- β-Ga2O3 (C2/m) with Hf on 2.5% of the Ga sites (9.5×10²⁰ cm⁻³), periodic array of neutral dopants, site beside 6 O, at the undoped r2SCAN lattice, no spin-orbit coupling: HSE06 on r2SCAN geometries (remark: this method missed its lab check) m*$_{opt}$ along a (rigid-band model of the undoped host at the same electron density) 0.424 mₑ, electron optical effective mass along b from the rigid bands of the pristine host at equal carrier density 0.410 mₑ, optical (conductivity) effective mass of electrons in the c* direction (undoped host, RBA, same carrier density) 0.405 mₑ
- β-Ga$_2$O$_3$ (C2/m) containing H_O defects at 6.3×10²⁰ cm⁻³ (1.11% of all O sites), periodic array of neutral dopants, site beside 3 Ga (1 of them tetrahedral), at the undoped r2SCAN lattice, site symmetry m, no spin-orbit coupling: TASK on r2SCAN geometries (remark: the same calculation in HSE06 missed its lab check; another form is close in energy, and other methods may prefer it) m*$_{opt}$ along a (rigid-band model of the undoped host at the same electron density) 0.421 mₑ, electron optical effective mass along b from the rigid bands of the pristine host at equal carrier density 0.403 mₑ, optical (conductivity) effective mass of electrons in the c* direction (undoped host, RBA, same carrier density) 0.396 mₑ
- β-Ga$_2$O$_3$ (C2/m) with 8.33% Sn occupancy of the Ga sublattice (N_Sn = 3.2×10²¹ cm⁻³), periodic array of neutral dopants, site beside 6 O, at the undoped r2SCAN lattice, site symmetry m, no spin-orbit coupling: r²SCAN (remark: the same calculation in HSE06 missed its lab check) m*$_{opt}$ along a (rigid-band model of the undoped host at the same electron density) 0.625 mₑ, electron optical effective mass along b from the rigid bands of the pristine host at equal carrier density 0.583 mₑ, optical (conductivity) effective mass of electrons in the c* direction (undoped host, RBA, same carrier density) 0.574 mₑ
- β-Ga$_2$O$_3$ (C2/m) with 5.56% Cl occupancy of the O sublattice (N_Cl = 3.2×10²¹ cm⁻³), periodic array of neutral dopants, site beside 3 Ga (1 of them tetrahedral), at the undoped r2SCAN lattice, no spin-orbit coupling: TASK on r2SCAN geometries (remark: the same calculation in HSE06 missed its lab check) m*$_{opt}$ along a (rigid-band model of the undoped host at the same electron density) 0.648 mₑ, electron optical effective mass along b from the rigid bands of the pristine host at equal carrier density 0.576 mₑ, optical (conductivity) effective mass of electrons in the c* direction (undoped host, RBA, same carrier density) 0.571 mₑ